{"compound": "In-Ga-Zn oxide (amorphous, 1:3:6 metal atomic ratio)", "system": "Zn atom (bonded to 3 O; to 4 O without the defect; 3.45 Å from the defect) at interstitial H (charge -1; as a hydroxyl; nearest metals Zn at 2.4 Å, Zn at 2.4 Å, In at 2.6 Å, Zn at 2.7 Å and Zn at 2.7 Å)", "method": "DFT-r2SCAN", "remark": "such values missed their lab check; a learned potential made the glass; metals trap two of the electrons, and in HSE06 such forms are almost never as stable as charge +1", "C_Q (e²qQ/h) of ⁶⁷Zn [MHz]": 14.4, "asymmetry ηQ of the quadrupole coupling tensor": 0.25}
{"compound": "freestanding (111)-oriented HfO2 thin film 5 cation layers thick, cut from the ferroelectric orthorhombic Pca2_1 phase", "system": "c as the polar axis, biaxial strain of +1.5%, no adsorbates", "method": "r2SCAN+rVV10", "remark": "this method missed its lab check", "interlayer relaxation between cation layers 1 and 2 relative to the bulk (numbered from the positive polar surface) [%]": -0.4, "interlayer relaxation between cation layers 2 and 3 relative to the bulk (numbered from the positive polar surface) [%]": 0.5, "interlayer relaxation between cation layers 3 and 4 relative to the bulk (numbered from the positive polar surface) [%]": 0.3, "interlayer relaxation between cation layers 4 and 5 relative to the bulk (numbered from the positive polar surface) [%]": -0.2}
{"compound": "amorphous-phase In2O3", "system": "O atom (bonded to 4 In; 2.83 Å from the defect) at an O vacancy (charge +2; the missing O was bonded to 4 In; nearest metals In at 2.1 Å, In at 2.2 Å, In at 2.9 Å, In at 3.0 Å and In at 3.9 Å)", "method": "LAK on r2SCAN geometries", "remark": "such values missed their lab check; a learned potential made the glass", "¹⁷O C_Q [MHz]": -2.43}
{"compound": "ideal flat Al-terminated RhAl(100) surface in the CsCl-type phase, free of adsorbates", "system": "primitive 2D unit cell of the surface", "method": "DFT-r2SCAN", "first interlayer spacing relaxation (negative if contracted) [%]": -6.7}